First-principles data

unsupported 8-cation-layer (110) slab cleaved from ferroelectric o-ZrO2 (Pca21), polar axis c, with 1 × (O added as a peroxide) on each face per 37 Å² cell; r²SCAN+rVV10 (remark: not checked against measurements); average cation Bader charge in cation layer 1 from the surface (averaged over both surfaces) 2.62 e; average cation Bader charge in cation layer 2 from the surface (averaged over both surfaces) 2.67 e; average cation Bader charge in cation layer 3 from the surface (averaged over both surfaces) 2.69 e; average cation Bader charge in cation layer 4 from the surface (averaged over both surfaces) 2.68 e
isolated system of one neutral potassium atom and one neutral gallium atom, lowest electronic state found, relative to the separate atoms; scalar-relativistic Hartree-Fock (remark: not checked against measurements); V(r = 1.1 Å) 68.19 eV; V(r = 1.2 Å) 47.00 eV; V(r = 1.3 Å) 32.67 eV; V(r = 1.4 Å) 23.01 eV; V(r = 1.5 Å) 16.48 eV; V(r = 1.6 Å) 12.00 eV
Mo [Im-3m], interstitial O; r²SCAN + defect scattering theory; specific residual resistivity (dilute limit) 7.23 μΩ cm per at.%
gaseous Cr(acac)3⁻, quintet, anion of: tris(acetylacetonato)chromium; ωB97X-D3(BJ) (remark: a ground state's spin is unsure); minimum Cr–O distance between central atom and ligand 2.042 angstrom; maximum centre-to-ligand Cr–O distance 2.383 angstrom; min ∠O-Cr-O 81 degrees; max. bond angle O-Cr-O 179 degrees
cyclo[CH2CH2CH2CH2CH](a) → cyclo[CH2CH2CH2CHCH](a) + H(a) step on an Al3Ti(110) slab with Al termination; RPBE//rev-vdW-DF2; ETS − EIS, with the adsorbed reactant as initial state 1.23 eV
the aqueous cleavage of the Ge-Sn bond of GeF3-SnH3 (a cluster model of GeSn) by HF, 3 further explicit waters, etchant at 1 mol/L, associative path; LC-ωPBE-D3(BJ)/SMD//B3LYP-D4 (remark: this method missed its lab check; the change with temperature is unreliable); log10 of the per-bond transition state theory rate in s⁻¹ at 80 °C in 1 M etchant -18.5
amorphous HfO2 with 6.7×10¹⁴ OH/cm², reaction Hf(NMe2)4 → HfC8H24N4(H)* (in which the surface's O-H bond parts, with what it took from the surface in brackets; Hf(NMe2)4 = tetrakis(dimethylamido)hafnium) at a full inhibitor layer of methoxytrimethylsilane (bound by SiMe3(OMe) + H* → SiC3H9* + CH4O; 2.5 per nm²), less one molecule per cell,, 1.19 nm² cell; rev-vdW-DF2//r²SCAN+rVV10 (remark: not checked against measurements; one patch of a glass that a learned potential made); reaction energy to the adsorbed products, relative to the separated reactants -1.10 eV
the reaction MoOCl* → MoO* + Cl* on Si-terminated hexagonal MoSi2(10-11); rev-vdW-DF2; length of the breaking Mo-Cl bond in the transition state 3.16 angstrom; magnitude of the TS imaginary frequency with the slab atoms held fixed 89 cm-1; q_Bader(ads) at the TS -1.47 e; zero-point vibrational energy correction to the forward reaction barrier -0.01 eV
near-interfacial V_O defect containing 2 added H atoms, a-HfO2 on a-InGaZn4O7, 2.7 Å into the amorphous InGaZn4O7 from interface 1; DFT-HSE06 (remark: one site in one model; the passivant doesn't stay bonded at the defect); net spin moment, q = +4 0.00 μB
Hf(OiPr)4 adsorbed on bare TiN(100), coverage 0.56 per nm², intact; vdW-DF2; shortest Hf-N bond length between adsorbate and surface 2.01 angstrom
Pca21 Sr:HfO2 (6.25% Sr on the cation sublattice, 3.12% compensating V_O on the O sublattice, dopants filling adjacent (001) cation planes in sequence), stress-free, Hf30Sr2O62 cell, single domain, axis 1 the long one and 3 along the polarization as counted from fluorite; DFT (LDA) (remark: not checked against measurements); C44 84 GPa; C55 80 GPa; C66 112 GPa
Li [Im-3m], r2SCAN structure; r²SCAN + Boltzmann transport with a constant relaxation time (remark: this method missed its lab check on Hall coefficients for a constant mean free path); ordinary Hall coefficient R0 in the weak-field limit at 295 K (negative for electron-like carriers) -1.27 ×10⁻¹⁰ m³/C
dissociation of gaseous TaCl4(OCH2CF3) into TaCl4 and OCH2CF3; r²SCAN-D4//ωB97X-D3(BJ) (remark: not checked against measurements); dissociation energy at 0 K 3.99 eV
gaseous HCN, name: hydrogen cyanide; ωB97M-V//ωB97X-D3(BJ); VIE 13.62 eV; adiabatic ionization potential 13.37 eV
electron-impact fragmentation of Mo(CO)5(PF3) gas into the anion Mo(CO)4(PF3)⁻ and the cation CO⁺; PBE0-D3(BJ)//ωB97X-D3(BJ) (remark: not checked against measurements); minimum energy thermochemically required for the reaction at 0 K 13.60 eV
isolated system of one neutral helium atom and one neutral barium atom, lowest electronic state found, relative to the separate atoms; scalar-relativistic MP2 (remark: not checked against measurements); V(r = 0.8 Å) 70.62 eV; V(r = 0.9 Å) 47.35 eV; V(r = 1 Å) 32.83 eV; V(r = 1.1 Å) 23.35 eV; V(r = 1.2 Å) 16.86 eV; V(r = 1.3 Å) 12.23 eV
β-Si3N4(0001) (6.0 NH2/nm², 6.0 NH/nm²), C atom (in C9H17HfN2; bonded to 3 H and N; one of 4 alike) of the adsorbed product of the step N-H* + HfCp(NMe2)3 → N-Hf(C5H5)(NMe2)2* + HNMe2, coverage 0.67 per nm²; PBEsol ΔSCF on r²SCAN+rVV10 geometries (remark: not checked against measurements; the product may have lower forms); shift in C 1s core-electron binding energy (CEBE) from C coordinated to 3 H and one N in an isolated HfCp(NMe2)3 molecule -0.98 eV
MgCl2(10-14) facet, reaction Mg* + PEt3(g) → Mg(PEt3)* at a top Mg atom (originally bonded to 5 Cl), 1.56 nm² cell; RPBE//r²SCAN+rVV10 (remark: not checked against measurements); reaction energy of the ligand's uptake -0.33 eV
reaction Al(N(CH3)2)F2* → AlF2* + N(CH3)2* on Al/Co-terminated CoAl(110); harmonic transition-state theory on r²SCAN+rVV10//rev-vdW-DF2 (remark: the same calculation in rev-vdW-DF2 missed its lab check on barriers; the slab's lower magnetic state isn't used); log₁₀ of the forward rate constant kf (s⁻¹) at 200 °C 7.4; log₁₀ of the forward rate constant kf (s⁻¹) at 300 °C 8.3; log₁₀ of the forward rate constant kf (s⁻¹) at 400 °C 9.0; 300 °C reverse rate constant per site at unit coverages, log10(k/s⁻¹) 8.8; common logarithm of the reaction probability per molecule striking the surface from the gas at 300 °C 0.0
ordered Hf0.5Zr0.5O2 [P-1], boron incorporated on the oxygen sublattice, an ordered alloy, on the 2i site with 1 Hf + 2 Zr + 1 O neighbours at a mean 2.20 Å; DFT-r2SCAN; B local moment for q = 0 (PAW sphere) 0.25 μB
gaseous RuMeCl3, name: trichloro(methyl)ruthenium; ωB97X-D3(BJ) (remark: a ground state's spin is unsure); Hirshfeld atomic charge of Ru 0.51 e; charge on the methyl ligand from Hirshfeld population analysis -0.03 e; Hirshfeld (stockholder) charge of each Cl atom -0.16 e
TaNi2Te2 [Pnma], r2SCAN structure, axes b < a < c; r²SCAN + SOC + Boltzmann transport with a constant relaxation time (remark: the same calculation in r2SCAN missed its lab check on Hall coefficients for a constant mean free path; without dispersion, so weakly bound layers or chains may lie too far apart; the mean Hall coefficient's sign depends on the scattering that is assumed; so anisotropic that a polycrystal's value can lie far from the mean; numerically unsure, as it hardly conducts in one direction); ordinary Hall coefficient for B ∥ a and ωcτ ≪ 1 at 295 K (RH < 0 for electrons) 0.397 ×10⁻¹⁰ m³/C; initial slope dρ_H/dB of the ordinary Hall resistivity for B ∥ b at 295 K (negative if electron-like) -8.11 ×10⁻¹⁰ m³/C; initial slope dρ_H/dB of the ordinary Hall resistivity at 295 K for B ∥ c (negative if electron-like) 6.92 ×10⁻¹⁰ m³/C; orientation-averaged normal Hall coefficient at 295 K (low field, negative for n-type conduction) -0.265 ×10⁻¹⁰ m³/C
(111) surface of silicon with one Cl atop every top-layer Si atom, etch step (*Si)3SiCl + HCl(g) → (*Si)2SiCl2 + *SiH (HCl breaking the Si-Si back bond), 1.15 nm² cell; RPBE//r²SCAN+rVV10 (remark: not checked against measurements); adsorption energy E_ads prior to reaction, with negative values for exothermic adsorption 0.06 eV
near-interface N dangling-bond defect (N bonded to two Si) with additional H in Si3N4/Si(001), 0.7 Å into the Si from interface 1; DFT-HSE06 (remark: one site in one model; a lower structure may be missing; this method missed its lab check); passivation energy relative to H2 molecules (negative if exothermic) with the Fermi level at Si midgap -1.42 eV